formula, symmetry, functional, electron-phonon resistivity ρe-ph at T = 300 K [μΩ cm], phonon-limited electron mean free path at 300 K [nm]
orthorhombic TcMn3B4, #36, "phonons alone in PBEsol, with the spins held in order, at 300 K", 69.75, 2.5